Computed values

At the GGA-PBE level, Dy2Co3Sn2Si3 (space group Ibam) shows a length of lattice vector a of 9.868 Å, a b lattice parameter of 12.13 Å and a lattice parameter c of 5.651 Å.